Computed values

[DFT-r2SCAN] NbPd₆Al in P4/mmm, tetragonal: density = 10.52 g/cm³, energy above competing phases = 60 meV/atom, cohesive energy = 4.82 eV/atom, states at Fermi level = 0.39 per eV per atom
[DFT-r2SCAN] ordered In₀.₇₅Ga₀.₂₅P in I-42m, tetragonal: density = 4.60 g/cm³, energy above competing phases = 11 meV/atom, cohesive energy = 3.35 eV/atom
[r2SCAN+rVV10] Zn2NBr in Pna21: density = 5.29 g/cm³, energy above competing phases = -101 meV/atom, cohesive energy = 2.93 eV/atom
[DFT-r2SCAN] rock-salt YS in Fm-3m: density = 4.76 g/cm³, energy above competing phases = -28 meV/atom, cohesive energy = 5.80 eV/atom, states at Fermi level = 0.45 per eV per atom [measured: density = 4.92 g/cm³ (cubic)]
[DFT-r2SCAN] NbIr2 in I41/amd: density = 17.34 g/cm³, energy above competing phases = 14 meV/atom, cohesive energy = 7.53 eV/atom, states at Fermi level = 0.53 per eV per atom
[r2SCAN+rVV10] CuPtSbS2 in Cmc21: density = 7.81 g/cm³, energy above competing phases = -31 meV/atom, cohesive energy = 4.30 eV/atom, states at Fermi level = 0.06 per eV per atom
[DFT-r2SCAN] Ta2ReB2 in P4/mbm: density = 15.89 g/cm³, energy above competing phases = -37 meV/atom, cohesive energy = 7.94 eV/atom, states at Fermi level = 0.30 per eV per atom
[DFT-r2SCAN] indium(II) sulfide in Pnnm, orthorhombic: density = 4.90 g/cm³, energy above competing phases = -37 meV/atom, cohesive energy = 3.37 eV/atom [measured: density = 5.18 g/cm³]
[r2SCAN+rVV10] MgScAlO₄ in R3m, rhombohedral: density = 3.56 g/cm³, energy above competing phases = 57 meV/atom, cohesive energy = 6.45 eV/atom
[r2SCAN+rVV10] La₃Ni₂Cu₃ in Cmcm, orthorhombic: density = 7.23 g/cm³, energy above competing phases = 13 meV/atom, cohesive energy = 4.56 eV/atom, states at Fermi level = 0.66 per eV per atom
[DFT-r2SCAN] YMgCo₂Ni₂ in Imm2, orthorhombic: density = 6.74 g/cm³, energy above competing phases = 26 meV/atom, cohesive energy = 4.27 eV/atom, states at Fermi level = 0.42 per eV per atom
[DFT-r2SCAN] CaMgGe₃O₈ in R-3m, rhombohedral, NM calculation: density = 4.17 g/cm³, cohesive energy = 5.16 eV/atom
[DFT-r2SCAN] fluorite-type magnesium difluoride: density = 3.47 g/cm³, cohesive energy = 4.84 eV/atom [measured: MgF2 (P42/mnm): density = 3.18 g/cm³ (Irtran-1), cohesive energy = 4.91 eV per atom (heats of formation)]
[r2SCAN+rVV10] In₈Se₁₂S₃ in C2/c, monoclinic: density = 5.20 g/cm³, energy above competing phases = 31 meV/atom, cohesive energy = 3.31 eV/atom
[DFT-r2SCAN] Ni₂CuSi₄ in R-3m, rhombohedral: density = 5.33 g/cm³, energy above competing phases = 260 meV/atom, cohesive energy = 4.61 eV/atom, states at Fermi level = 0.38 per eV per atom
[DFT-r2SCAN] MnBe₇Sn₈Sb₁₆ in I-4, tetragonal: density = 5.44 g/cm³, energy above competing phases = 18 meV/atom, cohesive energy = 3.05 eV/atom
[r2SCAN+rVV10] Ca₂AgO₂Br₂ in I4/mmm, tetragonal: density = 4.71 g/cm³, energy above competing phases = 117 meV/atom, cohesive energy = 4.24 eV/atom, states at Fermi level = 0.10 per eV per atom
[r2SCAN+U] lithium cobalt(II) phosphate in Cc, monoclinic: density = 3.18 g/cm³, energy above competing phases = 6 meV/atom
[DFT-r2SCAN] Ba2InAlO5 in P63/mmc: density = 5.61 g/cm³, energy above competing phases = 18 meV/atom, cohesive energy = 5.48 eV/atom
[DFT-r2SCAN] Ca2MnIr3 in R-3m: density = 11.05 g/cm³, energy above competing phases = -31 meV/atom, cohesive energy = 5.29 eV/atom, states at Fermi level = 0.75 per eV per atom
[DFT-r2SCAN] C14 Laves phase UNi₂: density = 13.78 g/cm³, energy above competing phases = 30 meV/atom, states at Fermi level = 0.96 per eV per atom [measured: density = 13.46 g/cm³ (C14)]
[r2SCAN+rVV10] AgNb₄S₈ in R3m, rhombohedral: density = 4.93 g/cm³, energy above competing phases = 8 meV/atom, cohesive energy = 5.36 eV/atom, states at Fermi level = 0.43 per eV per atom
[r2SCAN+D4] HoSbTe3 in R3m: density = 6.66 g/cm³, energy above competing phases = 28 meV/atom
[DFT-r2SCAN] Pt₇CrN₁₆ in R-3, rhombohedral: density = 12.17 g/cm³, energy above competing phases = 378 meV/atom, cohesive energy = 4.70 eV/atom, states at Fermi level = 0.18 per eV per atom